formula & case & method & remark & energy to desorb the etch product [eV] \\
\hline
bare amorphous HfO2 & reaction Hf(hfac)4* + 4 H* (on O) → Hf vacancy holding 4 H + Hf(hfac)4(g) at a top Hf atom (originally bonded to 5 O), 1.19 nm² cell & RPBE//r2SCAN+rVV10 & not checked against measurements; a state may be metastable; crowded by its periodic images; one patch of a glass that a learned potential made & -2.20 \\
(100) surface of HfF$_4$ & reaction Hf(acac)4* → Hf vacancy + Hf(acac)4(g) at a top Hf atom (originally bonded to 6 F), 1.52 nm² surface cell & rev-vdW-DF2//r2SCAN+rVV10 & not checked against measurements; a state may be metastable; crowded by its periodic images & 2.48 \\
amorphous AlF$_3$ model & reaction Al(PMe3)* + 3 F* → Al vacancy + AlF3(PMe3)(g) at a top Al atom (originally bonded to 5 F), 1.39 nm² surface cell & ωB97M-V//r2SCAN+rVV10 & not checked against measurements; a state may be metastable; one site of one small amorphous model & 3.74 \\
clean α-Al$_2$O$_3$(0001) surface & reaction Al(acac)3* + 3 H* (on O) → Al vacancy holding 3 H + Al(acac)3(g) at a top Al atom (originally bonded to 3 O), 1.37 nm² surface cell & rev-vdW-DF2//r2SCAN+rVV10 & not checked against measurements; a state may be metastable; crowded by its periodic images & 4.11 \\